With AM05, we obtain for a (001) film of Ni2PtF8 (about 8 Å thick (on the ordered crystal's own axes), with Cl for the outermost F) an electron affinity of 6.15 eV.